Simulation summary

| formula | symmetry | theory | remark | energy of mixing from Hf2Pt2InSb and Hf2Pt2AlSb in the I-42d structure [meV/atom] |
|---|---|---|---|---|
| Hf4Pt4AlInSb2 | I-4, no. 82 | PBE0 | doubtful: it includes the strain energy of another functional's geometry | -0.209 |